Calculated properties

r2SCAN+U gives RbNa2MoO4 (I-42m) a total magnetic moment per atom of 0.00 μ_B/atom.
DFT-r2SCAN predicts that LaRu₃B₂ (P6/mmm, No. 191) has a B 2p orbital occupancy per atom of 2.3 and an occupied B 2p band centre relative to E_F of -3.64 eV.
DFT-r2SCAN predicts that YSc₄S₅ (Immm, No. 71) (remark: metallic, and in good metals electrons carry most of the heat) has a Pugh's ductility index (B/G) of 1.84, a longitudinal speed of sound of 6.82 km/s, a shear wave velocity of 3.83 km/s, a v_m of 4.26 km/s, a Debye temperature of 481 K and a minimum lattice contribution to the thermal conductivity of 1.2 W/m·K.
r2SCAN shifted to the HSE06 gap predicts that Rb₅VO₄F₂ (Amm2, No. 38) has a n_∞ of 1.62, a high-frequency dielectric constant ε_∞ of 2.63, an index of refraction at 589 nm of 1.64, an optical birefringence (λ → ∞) of 0.004, a birefringence at 589 nm of 0.004 and a ν_d of 36.
r2SCAN+rVV10 predicts that Ba₂AgAu₃Bi₄ (P-4m2, No. 115) has a density of electronic states at ε_F of 0.36 per eV per atom.
DFT-r2SCAN gives MgTiPt4Zn2 (P4/mmm) a shortest Mg–Pt bond length of 2.69 angstrom, a shortest Pt–Zn bond length of 2.69 angstrom and a shortest Ti–Pt bond length of 2.69 angstrom.
DFT-r2SCAN predicts that Sr₄Ag₂Au₅ (P2/m, No. 10) has a formation enthalpy of -0.62 eV per atom.
DFT-r2SCAN gives Y2Ga2Ge (C2/m) an ω_p of 2.96 eV, a √⟨v_F²⟩ of 4.10 ×10⁵ m/s, a λ × ρ_0 of 24.8 ×10⁻¹⁶ Ω m², a smallest intraband plasma frequency of 2.65 eV, a maximum plasma frequency of 3.31 eV and a ρ × λ (best axis) of 20.1 ×10⁻¹⁶ Ω m².